## Ru (P6$_3$/mmc), Al substituting for Ru at the unstable stacking fault for 1/3[-12-10] slip on (10-10)
RPBE on r2SCAN geometries results
remark: not checked against measurements
E$_{seg}$ at the site nearest the fault plane, negative for binding: -0.320 eV
E$_{seg}$ at the most stable site near the fault, negative for binding: -0.538 eV

## low-density amorphous structure of InGaZnO$_4$ at 4.75 grams per cubic centimetre, O atom (bonded to 2 In and 1 Ga; 3.16 Å from the defect) at an O vacancy (charge +2; the missing O was bonded to 3 In and 1 Ga; nearest metals In at 2.0 Å, Ga at 2.2 Å, In at 2.4 Å, In at 2.8 Å and Zn at 3.5 Å)
DFT-r2SCAN results
remark: such values missed their lab check; a learned potential made the glass
nuclear quadrupole coupling constant C_Q of ¹⁷O: 4.47 MHz
asymmetry parameter η of the electric field gradient tensor: 0.53

## substoichiometric polar Pca2_1 HfO$_2$ with uncompensated oxygen vacancies occupying 3.12% of the O sublattice, (111) film, biaxial misfit strain 0%, Hf$_{32}$O$_{62}$ computational cell, one domain, axis 1 longest, P defined relative to fluorite and pointing along axis 3
DFT-PBEsol results
remark: not checked against measurements
d$_{33}$,f along the film normal: -1.64 pm/V

## amorphous indium gallium zinc oxide with an atomic ratio of In:Ga:Zn = 4:1:1, O atom (bonded to 2 In and 1 Ga; 3.69 Å from the defect) at interstitial H (charge +1; as a hydroxyl; nearest metals Zn at 2.4 Å, In at 2.5 Å, In at 2.6 Å, In at 2.7 Å and In at 2.7 Å)
DFT-r2SCAN results
remark: not checked against measurements; a learned potential made the glass; without the cell's charged background, about 0.2 eV higher per unit of positive charge; with the core hole its sign may differ
ΔE$_B$(O 1s, initial state) with respect to the pristine-film O average: 0.54 eV
initial-state O 1s core-level binding energy shift relative to the same atom in the defect-free structure: 0.51 eV

## substitutional N on the O site in amorphous In-Zn-O (In:Zn = 1:5), at an O site with original Zn–O bonds of 2.08 and 2.08 Å and In–O bonds of 2.20 and 2.31 Å, E$_F$ at the CBM, referenced to ½N$_2$ and ½O$_2$
HISS results
remark: a learned potential made the glass; not checked against measurements, and a related check on crystals missed; one site in one model
energy of formation for charge state +1: 5.88 eV
energy of formation for charge state -1: 3.71 eV

## product complex for Si(OCH$_3$)$_3$(CH$_2$CH$_2$CH$_3$) + SiF(OSiH$_3$)$_3$ → SiF(OCH$_3$)$_2$(CH$_2$CH$_2$CH$_3$) + Si(OCH$_3$)(OSiH$_3$)$_3$ in the gas phase, singlet; second reactant: a molecular model of a fluoride; surface modeled: silica
PW6B95-D3(BJ)//ωB97X-D3(BJ) results
remark: not checked against measurements
enthalpy relative to the separated reactants at 298 K: -40.0 kJ/mol

## gaseous InCl(NMe2)2, name: chlorobis(dimethylamido)indium
r2SCAN-D4//ωB97X-D3(BJ) results
remark: not checked against measurements
IP_vert: 7.25 eV
first adiabatic ionization energy: 7.24 eV
adiabatic electron affinity: 1.46 eV
negative-ion vertical detachment energy: 2.21 eV

## first transition state in the aqueous cleavage of the Si-O bond of Si(OH)2F-OSi(OH)3 (a cluster model of SiO2) by NH2OH (by its O), 3 further explicit waters, etchant at 1 mol/L, associative path; at this point: Si-O forms
B3LYP-D4/C-PCM results
Si–O(leaving group) distance: 1.625 Å
magnitude of the unstable-mode frequency: 170 cm⁻¹
Si···O distance for the bond being formed: 2.328 Å
∠(forming bond, bond to LG): 84 deg

## non-crystalline In-Ga oxide of metal composition In:Ga = 3:1, In atom (with a share of the trapped electrons; neighbours O at 2.12, 2.16, 2.17, 2.20 and 2.47 Å; nearest metal Ga at 2.77 Å; 3.69 Å from the defect) at an O vacancy holding one H (charge -1; as H on metal; the missing O was bonded to 3 In and 1 Ga; nearest metals In at 2.1 Å, Ga at 2.2 Å, In at 2.5 Å, In at 2.7 Å and In at 3.7 Å)
DFT-r2SCAN results
remark: such values missed their lab check, which had only other elements; a learned potential made the glass; it may ionize in a larger cell; metals trap two of the electrons, and in HSE06 such forms are almost never as stable as charge +1
¹¹⁵In quadrupolar coupling constant C_Q: 179 MHz
asymmetry parameter η of the electric field gradient tensor: 0.64

## H⁻ + CrH⁺ ion-pair channel of gas-phase CrH$_2$ under electron impact
CCSD(T)//ωB97X-D3(BJ) results
remark: not checked against measurements
thermochemical threshold at 0 K: 9.00 eV

## dissociative attachment of an electron to an isolated BBr$_3$(thf) molecule to give atomic bromine and a BBr$_2$(thf)⁻ anion made up of loosely bound fragments, thf: tetrahydrofuran
ωB97M-V//ωB97X-D3(BJ) results
remark: not checked against measurements
thermochemical threshold at 0 K: 3.10 eV

## GaAs (F-43m) with C on 3.7% of the Ga sites (8.1×10²⁰ cm⁻³), periodic array of neutral dopants, at the undoped r2SCAN lattice
DFT-r2SCAN results
remark: not checked against measurements
theoretical bandgap shift caused solely by the dopants' lattice strain: 0.119 eV

## amorphous SiO2 with 4.1 OH per nm², reaction O-H* + Ru(tmm)(CO)3 → O-Ru(CO)3(tmm·H)* (Ru(tmm)(CO)3 = tricarbonyl(trimethylenemethane)ruthenium) at a full inhibitor layer of (tert-butyl)(dimethylamino)dimethylsilane (bound by SiMe2(tBu)(NMe2) + H* → SiC6H15* + C2H7N; 2.1 per nm²), less one molecule per cell,, 1.45 nm² cell, gas at 10 Pa
transition-state theory on rev-vdW-DF2//r2SCAN+rVV10 results
remark: not checked against measurements; from a constrained structure, not a true saddle; one patch of a glass that a learned potential made; the slab has a lower form; with estimated vibrations
Arrhenius E$_a$ of the reaction from the adsorbed state at 250 °C: 1.14 eV
base-10 logarithm of the unimolecular rate constant from the adsorbed state in s⁻¹ at 250 °C: 0.9
log10(k$_{rev}$/s⁻¹) at 250 °C: 4.9
log10(r$_{fwd}$ / s⁻¹) per site at 250 °C, reverse reaction neglected: -8.2

## wurtzite BeO (P63mc), Si on Be's site, neutral, 1e20 defects/cm³, averaged over directions
PBEsol (partly with r2SCAN force constants) + T-matrix and Boltzmann transport results
remark: the same calculation in r2SCAN missed its lab check; rough, as a distortion around the defect is nearly unstable
suppression of the phonon thermal conductivity at 300 K: 67 %
increase in inverse thermal conductivity at 300 K: 5.5 m K/kW

## gaseous ZnH(NHtBu)⁻, doublet, anion of: (tert-butylamido)hydridozinc
ωB97X-D3(BJ) results
remark: the ion is at best metastable
q$_{Hirshfeld}$(Zn): -0.20 e
net Hirshfeld charge on the single-atom hydrogen ligand of the central zinc: -0.25 e
Hirshfeld charge on the tert-butylamido ligand: -0.54 e
Hirshfeld spin population ρ$_{spin}$(Zn): 0.81
spin population (Hirshfeld) of the terminal hydrogen attached to the central zinc: 0.07
Hirshfeld spin population on the tert-butylamido ligand: 0.12

## aqueous [ReO3Cl(OH)(H2O)]⁻, distorted octahedral, singlet
B3LYP-D4/C-PCM with no outer waters results
rhenium–chlorine bond length: 2.614 Å
shortest bond length from Re to oxo: 1.718 Å
longest bond length from Re to oxo: 1.734 Å
Re–O(hydroxide) bond distance: 1.973 Å
length of the Re–O(aqua) bond: 2.420 Å

## TiCl$_2$ adsorbate on the Si/Ti-terminated Ti$_5$Si$_3$(0001) facet
optB88-vdW//rev-vdW-DF2 results
remark: the same calculation in rev-vdW-DF2 missed its lab check; the program warned about an electronic state; some starts fell apart, so it may be short-lived
E$_{form}$ (ref. Ti(s), HCl(g), H$_2$(g)): -4.84 eV

## an isolated pair of neutral Sc and Br atoms, lowest electronic state found, relative to the separate atoms
scalar-relativistic CCSD(T) results
remark: not checked against measurements
pair potential V(r) at r = 2.2 Å: -3.591 eV

## C54 TiSi2(001) with 8.3 O atoms per nm², deposited at random and annealed, mean of 2 samples, 157 Å² surface cell, with a the shortest axis and c the longest
r2SCAN + Boltzmann transport results
remark: this method missed its lab check on pure metals; the bare face reconstructs in this cell
1 − p, with p the Fuchs specularity parameter (0 for specular reflection): 0.809
direction-averaged (ρ − ρ$_{bulk}$)·d per surface of a thick film: 13.28 μΩ cm nm
surface-scattering contribution to the resistivity–thickness product per surface, thick-film limit, current along [100]: 14.51 μΩ cm nm
surface-scattering contribution to the resistivity–thickness product per surface, thick-film limit, current along [010]: 12.05 μΩ cm nm

## the gas-phase dissociative ionization e⁻ + [LiF]2 → LiF⁺ + LiF + 2 e⁻
r2SCAN-D4//ωB97X-D3(BJ) results
remark: not checked against measurements
thermochemical threshold at 0 K: 13.48 eV

## amorphous SiO2 between W(110) electrodes with 1.8 more O per nm², model's 70 O atoms bonded to two Si in the amorphous SiO2 in a stack
PBEsol on r2SCAN geometries results
remark: atoms' shifts narrowly missed their lab check; one small model of the interface; the stack has a lower, rebuilt form; the shift's zero is unsure by a few tenths of an eV
O 1s ΔBE (initial state, mean) vs. the a-SiO$_2$ average at 3–5.5 Å from the metal: 0.00 eV
minimum initial-state O 1s core-level shift relative to the mean line in amorphous SiO$_2$ 3 to 5.5 Å from the metal: -0.34 eV
maximum O 1s initial-state CLS with respect to the average line position 3–5.5 Å from the metal in a-SiO$_2$: 0.22 eV

## gaseous WOCl4, 10 Pa in N$_2$ carrier gas at 100 Pa
PBE0-D3(BJ) results
remark: not checked against measurements
common logarithm of the equilibrium monomer content at 100 °C, as a fraction of formula units: 0.0
common logarithm of the equilibrium monomer content at 200 °C, as a fraction of formula units: 0.0
common logarithm of the equilibrium monomer content at 300 °C, as a fraction of formula units: 0.0
common logarithm of the equilibrium monomer content at 400 °C, as a fraction of formula units: 0.0

## H-terminated GaN(0001) apart from the reaction site, reaction C2H5* → H* + C2H4(g) (β-hydride elimination; the group's β H atom goes to a surface Ga atom that is two bonds from its site) at two neighbouring top atoms (Ga-C2H5 and Ga-H), fractional H surface coverage 0.75, slab supercell with 1.05 nm² surface area per side
rev-vdW-DF2//r2SCAN+rVV10 results
remark: not checked against measurements
ΔE$_{rxn}$ (separated products): 1.55 eV
reaction energy to the adsorbed products, before desorption: 0.89 eV
energy of desorption of the gaseous product: 0.67 eV

## beta-Ga2O3 (C2/m), vacancy on O's site, threefold (two octahedral Ga neighbors) O site, neutral, 1e20 defects/cm³
HSE06 (partly with r2SCAN force constants) + T-matrix and Boltzmann transport results
remark: the same calculation in r2SCAN missed its lab check; a lower structure may have been missed; this charge state may not be the stable one
average inverse relaxation time for phonon-defect scattering at 1.5 THz: 120 ns⁻¹
average inverse relaxation time for phonon-defect scattering at 2 THz: 20 ns⁻¹
average inverse relaxation time for phonon-defect scattering at 3 THz: 19 ns⁻¹
average inverse relaxation time for phonon-defect scattering at 4 THz: 47 ns⁻¹
average inverse relaxation time for phonon-defect scattering at 6 THz: 54 ns⁻¹